Calculated properties

one molybdenum atom on an unsupported 1H-MoS2 monolayer with two neighbouring columns of sulfur removed / RPBE on r2SCAN+rVV10 geometries (remark: not checked against measurements; a lower path may be missing; leaving the opening costs more) / barrier to pass through the sheet from where it lands 1.95 eV / barrier to pass through the sheet from its deepest site 2.18 eV
lone iridium adatom on suspended monolayer 1H-MoSe2 with one oxygen dopant replacing an Se atom of the upper face / rev-vdW-DF2 on r2SCAN+rVV10 geometries (remark: not checked against measurements; a trap on the path costs more to leave; from below, a trap on the path costs more to leave) / barrier to pass through the sheet from where it lands (from above) 0.77 eV / barrier to pass through the sheet from where it lands (from below) 1.11 eV
one Ta adatom on free-standing monolayer 1H-MoS2 with one Mo replaced by Re / rev-vdW-DF2 on r2SCAN+rVV10 geometries (remark: not checked against measurements) / barrier to pass through the sheet from where it lands 2.84 eV
one Ru atom on free-standing pristine monolayer 1H-MoS2, at 2% biaxial tension / HSE06+rVV10 on r2SCAN+rVV10 geometries (remark: not checked against measurements; assumes that the spin changes freely) / barrier to pass through the sheet from where it lands 1.82 eV
one yttrium atom on an unsupported 1H-WS2 monolayer with two neighbouring columns of sulfur removed / r2SCAN+rVV10 (remark: not checked against measurements; a trap on the path costs more to leave) / barrier to pass through the sheet from where it lands 3.66 eV
free-standing monolayer 1H-MoS2 at 6% biaxial tension with two S vacancies, one in each face and as close as possible, plus one adsorbed Ni atom / HSE06+rVV10 on r2SCAN+rVV10 geometries (remark: not checked against measurements; the saddle is unconfirmed; a lower path may be missing; leaving the opening costs more) / barrier to pass through the sheet from where it lands 0.00 eV
one Sn adatom on free-standing monolayer 1H-MoS2 with one Mo replaced by Nb / HSE06+rVV10 on r2SCAN+rVV10 geometries (remark: not checked against measurements) / barrier to pass through the sheet from where it lands 6.26 eV
isolated Cs atom on a suspended pristine 1H-MoSe2 monolayer / rev-vdW-DF2 on r2SCAN+rVV10 geometries (remark: not checked against measurements) / barrier to pass through the sheet from where it lands 10.20 eV
single Ir atom on unsupported monolayer hexagonal BN with one B vacancy at 2% equibiaxial tensile strain / r2SCAN+rVV10 (remark: not checked against measurements; leaving the opening costs more) / barrier to pass through the sheet from where it lands 1.69 eV
one Ga atom on free-standing monolayer 1T-ZrS2 with one S vacancy in the upper face / rev-vdW-DF2 on r2SCAN+rVV10 geometries (remark: not checked against measurements) / barrier to pass through the sheet from where it lands (from above) 2.33 eV / barrier to pass through the sheet from where it lands (from below) 2.37 eV
single Sr atom on S-deficient freestanding monolayer 1T-SnS2, one S atom removed from the top surface / HSE06+rVV10 on r2SCAN+rVV10 geometries (remark: not checked against measurements; a trap on the path costs more to leave; the highest hop lies on one face, not in the crossing) / barrier to pass through the sheet from where it lands (from above) 1.16 eV / barrier to pass through the sheet from where it lands (from below) 1.51 eV
one K atom on a free-standing trigonal-prismatic (1H) WS2 monolayer lacking one S atom in the upper face and the S atom directly beneath it / HSE06+rVV10 on r2SCAN+rVV10 geometries (remark: not checked against measurements) / barrier to pass through the sheet from where it lands 9.05 eV
Pt on pristine free-standing 1L h-BN (single atom) / HSE06+rVV10 on r2SCAN+rVV10 geometries (remark: not checked against measurements) / barrier to pass through the sheet from where it lands 6.11 eV
one ruthenium atom on an unsupported 1H-phase MoSe2 monolayer with one selenium vacancy on the upper side / RPBE on r2SCAN+rVV10 geometries (remark: not checked against measurements; from below, a trap on the path costs more to leave; assumes that the spin changes freely) / barrier to pass through the sheet from where it lands (from above) 2.74 eV / barrier to pass through the sheet from where it lands (from below) 0.65 eV
one indium atom on an unsupported 1H-MoSe2 monolayer with two neighbouring columns of selenium removed / r2SCAN+rVV10 (remark: not checked against measurements; leaving the opening costs more) / barrier to pass through the sheet from where it lands 0.62 eV
one Ir atom on free-standing monolayer 1H-MoS2 with O in place of both S atoms of one column / RPBE on r2SCAN+rVV10 geometries (remark: not checked against measurements) / barrier to pass through the sheet from where it lands 3.44 eV
one Cr atom on free-standing pristine graphene, at 4% biaxial tension / HSE06+rVV10 on r2SCAN+rVV10 geometries (remark: not checked against measurements; assumes that the spin changes freely) / barrier to pass through the sheet from where it lands 6.47 eV
one Li atom on free-standing pristine monolayer 1T-TiS2 / RPBE on r2SCAN+rVV10 geometries (remark: not checked against measurements) / barrier to pass through the sheet from where it lands 2.87 eV
isolated Pt atom on a suspended pristine 1H-MoTe2 monolayer / HSE06+rVV10 on r2SCAN+rVV10 geometries (remark: not checked against measurements; a trap on the path costs more to leave) / barrier to pass through the sheet from where it lands 0.99 eV
pristine free-standing h-BN monolayer with one P atom on its surface / HSE06-D3(BJ) on r2SCAN+rVV10 geometries (remark: r2SCAN+rVV10 missed the one such barrier measured; bonds of the sheet break open; the guest pulls one of the sheet's atoms from its place; the atom probably desorbs more easily than it passes; assumes that the spin changes freely; partly strain, at r2SCAN+rVV10's lattice constant) / barrier to pass through the sheet from where it lands 5.95 eV
one Pb atom on free-standing graphene with a single C vacancy whose 3 rim atoms are replaced by N / rev-vdW-DF2 on r2SCAN+rVV10 geometries (remark: not checked against measurements) / barrier to pass through the sheet from where it lands 6.02 eV
lone Sn atom on a free-standing graphene membrane with a divacancy, 4 of its perimeter carbon atoms being replaced by N / HSE06+rVV10 on r2SCAN+rVV10 geometries (remark: not checked against measurements; leaving the opening costs more) / barrier to pass through the sheet from where it lands 3.17 eV
V adatom on porous free-standing graphene lacking one six-atom ring, with 6 in-plane O atoms taking the place of the rim atoms / r2SCAN+rVV10 (remark: not checked against measurements; the atom falls into the opening, which then holds it; leaving the opening costs more) / barrier to pass through the sheet from where it lands 0.00 eV
one Ni atom on a free-standing trigonal-prismatic (1H) MoSe2 monolayer lacking one Se atom in the upper face and the Se atom directly beneath it / HSE06+rVV10 on r2SCAN+rVV10 geometries (remark: not checked against measurements; the top is a crossing of two electronic states) / barrier to pass through the sheet from where it lands 1.57 eV